First-principles data

| Compound | Symmetry | Case | Method | Remark | Result |
|---|---|---|---|---|---|
| orthorhombic Hf0.5Zr0.5O2 MIM structure (W(001) electrodes, O excess of 6.0 atoms/nm²) | - | W atom (bonded to 1 H at 1.84 Å and 11 W at 2.67 to 3.19 Å; bonded to the added H; 3.2 Å into the electrode from the electrode's outer plane that the polarization points away from) at interstitial H (3.1 Å into the electrode from the electrode's outer plane that the polarization points away from) in a stack | PBEsol ΔSCF on r2SCAN geometries | atoms' shifts narrowly missed their lab check; one small model of the interface; the stack has a lower, rebuilt form | W 4f7/2 XPS peak position in binding energy (EF = 0, calibrated to one measured peak) 31.07 eV; ΔEB(W 4f) relative to the electrode-interior average without the defect 0.03 eV; initial-state term of the W 4f XPS chemical shift, measured from the mean peak position within the electrode of the model without the defect 0.04 eV; final-state contribution to the W 4f core-level shift relative to the mean line inside the electrode without the defect -0.01 eV |
| cubic GaP | - | vacancy-mediated scandium diffusion on the gallium sublattice, path: the lowest for long-range travel, charge -3 | PBEsol | a rival form or path lies close; not checked against measurements | minimum eigenvalue of ΔPij = Pij(saddle) − ⟨Pij(ground state)⟩, averaged over orientations, P being the elastic dipole tensor (positive for expansion) -5.7 eV; ΔP2 (ΔP1 ≤ ΔP2 ≤ ΔP3), principal values of the saddle-point elastic dipole minus the orientation-averaged ground-state dipole, positive = expansive 0.9 eV; largest eigenvalue of ΔPij = Pij(saddle) − ⟨Pij(ground state)⟩ averaged over orientations (positive for lattice expansion) 3.6 eV |
| Mo(110)-supported Zn3 cluster | - | lowest flat-lying form | r2SCAN+rVV10 | - | minimum Zn-Zn interatomic distance in the cluster 2.65 Å; minimum distance to surface Mo atoms 2.57 Å; net Bader charge of the cluster -0.36 e; total Hirshfeld spin moment of the cluster 0.0 Bohr magnetons; E_adh (vs. isolated cluster at its as-adsorbed geometry, positive if bound) 5.83 eV |
| β-Si3N4 | P63/m | B on Si's site next to Si on N's site, on the N site with 3 Si neighbours at a mean 1.73 Å, net spin 1 μB at charge +1 and 0 μB at charge 0 | HISS | the same atoms are lower as another defect; such values missed their lab check | emission FWHM at 0 K for electron capture in charge state +1 0.76 eV; PL band width W(0 K) for hole capture by the 0 state 0.70 eV |